DFT results

formula  space group  system  theory  remark  result
Al1 Co1 Ni1 Pd3  P6̄m2  at the lattice parameters of NiAuPd₃Al  LDA  -  net spin moment 0.4 μB per atom
C1 S2  P4₂/mnm  -  mBJ  doubtful  mh* (harmonic average over directions) 1.425 m_0
Br4 Cs2 F2 S1  I4/mmm  -  PBEsol  without LO-TO splitting  highest Γ-point phonon frequency 484 cm^-1
Cd1 I3 Na1  R3̄  under biaxial strain of -1% in the (0001) plane  PET-OMat-S (machine-learned potential)  -  volume per atom 38 A^3/atom
Au3 P1 Se4  I4̄2m  -  r2SCAN  -  volume per atom 24 A^3/atom
O6 Pb3 W1  Fm3̄m  at 6 GPa  HSE03  -  theoretical Eg^dir 0.750 eV
Ba2 S1 Se3 Zn2  P1  -  r2SCAN0  doubtful: it includes the strain energy of another functional's geometry  energy relative to the Pm ordering 1.371 meV atom⁻¹
O5 Os2 P1  I4₁/amd  -1% [001] uniaxial strain  PBEsol  doubtful  strain energy 0.523 meV atom⁻¹